DFT results

- rock-salt AgCl (space group Fm-3m), (001) surface, 11.1 Å film: r²SCAN ionization potential 5.80 eV; vs experiment: AgCl (Fm-3m): ionisation energy = 7.55 eV (UPS)
- In3AsSb2(100) surface (space group No. 119), film 9.0 angstroms in thickness: GGA-PBEsol ionization potential 4.61 eV